Computed values

At the RPBE//rev-vdW-DF2 level, Rh(100) with adsorbed CH₃C(O)₂CHC(C)O (remark: the same calculation in rev-vdW-DF2 missed its lab check) shows a formation energy (gas-phase references: CH₄, H₂O, H₂) of 8.44 eV. According to optB88-vdW//rev-vdW-DF2, Ir(100) with adsorbed NH₂NH (remark: the same calculation in rev-vdW-DF2 missed its lab check) has a formation energy relative to NH₃(g) and H₂(g) of 0.22 eV. At the HISS level, Si on C's site near the interface of nitrided SiO2 on the polar faces of 4H-SiC (3.8 Å into the 4H-SiC from interface 1, the Si face, (0001), of 4H-SiC against nitrided SiO2, at a site bonded to 4 Si, Fermi level at the VBM of 4H-SiC, against Si and graphite) (remark: one site in one model; not checked against measurements) shows an E_form(q = +2) of 3.79 eV, an E_form(q = +1) of 3.53 eV and an E_form(q = 0) of 3.95 eV. According to rev-vdW-DF2, Al(N(CH3)2)F adsorbed on Al-terminated Ni2Al3(10-11) (remark: this method missed its lab check) has a formation energy referenced to solid Al and gas-phase CH₄, NH₃, HF and H₂ of -1.43 eV. According to optB88-vdW//rev-vdW-DF2, ring fragment cyclo[C(CH₃)(NCH₃)N(CH₃)SiH₂] on Ni/Si-terminated NiSi(010), axes b < a < c (remark: the same calculation in rev-vdW-DF2 missed its lab check; a bond is so stretched that an adsorbate may be little more than its pieces; some starts fell apart, so it may be short-lived) has an E_f (vs. CH₄(g), NH₃(g), SiH₄(g), H₂(g)) of 2.69 eV. According to r2SCAN meta-GGA, interstitial O in a non-crystalline In-Ga-Zn mixed oxide (In:Ga:Zn = 10:1:1 by moles of metal) (site whose q = 0 relaxed structure is a peroxide, In–O distances 2.17 and 2.21 Å to one O and 2.16 and 2.24 Å to its partner, n-type limit with EF at the CBM, ½O₂ reservoir) (remark: a learned potential made the glass; not checked against measurements, and a related check on crystals missed; one site in one model) has an E_form, charge state -2 of 0.07 eV. According to RPBE//rev-vdW-DF2, Al(N(CH3)2)(dmap) adsorbed on Al-terminated NiAl(100) (dmap: 1-dimethylamino-2-propoxide) (remark: the same calculation in rev-vdW-DF2 missed its lab check) has a formation energy referenced to solid Al and gas-phase CH₄, H₂O, NH₃ and H₂ of 5.71 eV. At the rev-vdW-DF2 level, SiH₃SiH₂ on Si-terminated tetragonal MoSi₂(112) with 7.3 preadsorbed O atoms per nm² (surface cell area 1.24 nm²) (remark: this method missed its lab check on clean surfaces; the surface itself rearranges; the layer rearranges into a lower form than its reference; may include a further rebuilding of the surface) shows a formation energy relative to SiH₄(g) and H₂(g) of -0.87 eV and a weakening of adsorption relative to the clean surface (positive if weaker) of 0.04 eV. At the r2SCAN meta-GGA level, an O vacancy near an interface of the Hf₀.₅Zr₀.₅O₂/SiO₂/Si(001) stack (0.1 Å into the amorphous SiO2 from interface 2, the first interface of SiO2 with Hf0.5Zr0.5O2, at a site bonded to 1 Hf + 1 Si + 1 Zr, Fermi level at the VBM of Si, against O2 molecules) (remark: one site in one model; not checked against measurements) shows an E_form(q = +1) of 5.61 eV and an E_form(q = 0) of 6.35 eV. At the rev-vdW-DF2 level, Ru(PF3)4 adsorbed on Ru(0001) precovered with 2.5 I per nm² (1.59 nm² cell) (remark: this method missed its lab check on clean surfaces; an adsorbed state may be short-lived; the layer has a lower arrangement that the search missed; the search may have missed a lower arrangement of the layer) shows a formation energy w.r.t. Ru(s) + HF(g) + PH₃(g) + H₂(g) of -9.62 eV. According to r2SCAN+rVV10//rev-vdW-DF2, SiH3SiH2SiH2 adsorbed on Si-terminated PtSi(011) (axes b < a < c) precovered with 5.1 F per nm² (1.58 nm² cell) (remark: the same calculation in rev-vdW-DF2 missed its lab check on clean surfaces) has a formation energy relative to SiH₄(g) and H₂(g) of -0.47 eV and a weakening of adsorption relative to the clean surface (positive if weaker) of 0.73 eV. According to RPBE//rev-vdW-DF2, CN adsorbate on Al/Cu-terminated η2-CuAl(001) slab (axes b < c < a) (remark: the same calculation in rev-vdW-DF2 missed its lab check) has a formation energy (gas-phase references: CH₄, NH₃, H₂) of 2.33 eV. According to r2SCAN meta-GGA, an extra carbon atom in an interstitial position near the Al₂O₃/SiC(0001) boundary (4H polytype) (5.4 Å into the 4H-SiC from interface 2, the C face, (000-1), of 4H-SiC against Al2O3, bonded to 1 C + 2 Si at charge +2, bonded to 4 Si at charge -2, Fermi level at the VBM of 4H-SiC, against graphite) (remark: one site in one model; not checked against measurements) has an E_form(q = +1) of 4.96 eV and an E_form(q = 0) of 6.15 eV. At the HSE06 hybrid DFT level, vacant O site near the junction of HfO₂ with the (001) surface of Ge (1.2 Å into the amorphous HfO2 from interface 1, the upper (001) face of Ge against HfO2, at a site bonded to 1 Ge + 1 Hf, Fermi level at the VBM of Ge, against O2 molecules) (remark: one site in one model; not checked against measurements) shows an E_form(q = 0) of 2.73 eV. At the HISS level, substitutional indium (In_Al) near the interface in an amorphous Al₂O₃-on-InGaZn₄O₇ stack, both layers amorphous (0.9 Å into the amorphous Al2O3 from interface 2, at a site bonded to 5 O, Fermi level at the VBM of amorphous InGaZn4O7, against tetragonal In and fcc Al) (remark: one site in one model; a hybrid's energy for a metal is a doubtful reference; not checked against measurements) shows an E_form(q = 0) of 4.56 eV. At the rev-vdW-DF2 level, SiH₃SiHSiH₃ adsorbed on the mixed cobalt/silicon-terminated (100) face of CoSi already covered with 8.5 chlorine atoms per square nanometer (surface cell area 1.17 nm²) (remark: this method missed its lab check on clean surfaces; the surface itself rearranges; the layer rearranges into a higher form than its reference, and a lower one may exist) shows a formation energy relative to SiH₄(g) and H₂(g) of 0.10 eV and a weakening of adsorption relative to the clean surface (positive if weaker) of 3.60 eV. According to HSE06 hybrid DFT, an O vacancy near the interface of amorphous La2O3 on amorphous HfO2 (5.4 Å into the amorphous HfO2 from interface 1, at a site bonded to 3 Hf, Fermi level at the VBM of amorphous La2O3, against O2 molecules) (remark: one site in one model; the carrier is trapped on other atoms nearby; not checked against measurements) has an E_form(q = -1) of 10.42 eV. According to rev-vdW-DF2, SiCl3 adsorbed on Si/Ti-terminated Ti5Si3(0001) (remark: this method missed its lab check; the program warned about an electronic state) has a formation energy (gas-phase references: HCl, SiH₄, H₂) of -5.14 eV. At the HSE06 hybrid DFT level, vacant O site near the junction of HfSiO₄ with the (001) surface of Si (2.9 Å into the amorphous HfSiO4 from interface 2, the lower (001) face of Si against HfSiO4, at a site bonded to 3 Hf, Fermi level at the VBM of Si, against O2 molecules) (remark: one site in one model; includes a wider rearrangement of the stack; not converged with the cell's size; a lower structure may be missing; not checked against measurements) shows an E_form(q = +2) of 3.87 eV. At the rev-vdW-DF2 level, Mo(N(CH3)2) adsorbed on Si-terminated Mo3Si(110) precovered with 14.8 Si per nm² (surface cell area 1.35 nm²) (remark: this method missed its lab check on clean surfaces; the layer has a lower arrangement that the search missed) shows a formation energy w.r.t. Mo(s) + CH₄(g) + NH₃(g) + H₂(g) of 1.05 eV and a weakening of adsorption relative to the clean surface (positive if weaker) of -0.65 eV. According to RPBE//rev-vdW-DF2, Ru(CO)₂ adsorbed on the Al/Ru-terminated RuAl(110) surface (remark: the same calculation in rev-vdW-DF2 missed its lab check) has a formation energy w.r.t. Ru(s) + CH₄(g) + H₂O(g) + H₂(g) of 3.53 eV. At the HISS level, an N vacancy near the interface of Si3N4 on GaN(1-100) (3.4 Å into the GaN from interface 2, at a site bonded to 4 Ga, Fermi level at the VBM of GaN, against N2 molecules) (remark: one site in one model; not checked against measurements) shows an E_form(q = +1) of 1.15 eV, an E_form(q = 0) of 4.49 eV and an E_form(q = -1) of 7.94 eV. At the r2SCAN+rVV10//rev-vdW-DF2 level, SiH3SiH2SiH2 adsorbed on Si-terminated MnP-type RhSi(011) (axes b < a < c) precovered with 4.4 PF3 per nm² (surface cell area 1.58 nm²) (remark: the same calculation in rev-vdW-DF2 missed its lab check on clean surfaces) shows a formation energy relative to SiH₄(g) and H₂(g) of -0.53 eV and a weakening of adsorption relative to the clean surface (positive if weaker) of 1.49 eV. At the rev-vdW-DF2 level, Zr(CH3O)(MeCp)(CH3) adsorbed on Al-terminated D023-ZrAl3(110) (remark: this method missed its lab check) shows a formation energy w.r.t. Zr(s) + CH₄(g) + H₂O(g) + H₂(g) of 3.86 eV.